First-principles data

formula; space group; functional; result
LaZnGeO; P4/nmm; DFT (r2SCAN); "interband ε2 (3 eV) 20; interband ε2 (5 eV) 6.9"
La2BeSb4; P-4m2; r²SCAN+rVV10; "wavelength (dip in reflectance) 500 nm; reflectance (dip in reflectance) 41 %"